First-principles data

[r2SCAN] NaLa2Os3O11 (Pn-3): net magnetic moment = 0.00 μB per atom
[r2SCAN+rVV10] TiRu2O7 (P42/mmc): net magnetic moment = 0.00 μB per atom
[r2SCAN+rVV10] AlTaWO7 (C2/m): net magnetic moment = 0.00 μB per atom
[r2SCAN+rVV10] CuGe2Sb2 (P4/mmm): net magnetic moment = 0.00 μB per atom